Computed values

## Rh2BaGe2 [I4/mmm], As atom occupying a Ge lattice site (As_Ge), 10% As
r²SCAN+SOC results
average DOS within approximately ±0.4 eV of the Fermi level: 0.329 states/eV per atom

## CuRh2Sr3 [R-3c]
HSE06 results
average DOS within approximately ±0.4 eV of the Fermi level: 0.385 states/eV per atom

## CoRhSr2Si2 [P-4m2], Pb atom occupying a Si lattice site (Pb_Si), 25% Pb
LDA results
average DOS within approximately ±0.4 eV of the Fermi level: 0.641 states/eV per atom

## C15 Ir2Yb, neutral N interstitial defect (N_i), 24-atom cell
HSE06 results
average DOS within approximately ±0.4 eV of the Fermi level: 0.433 states/eV per atom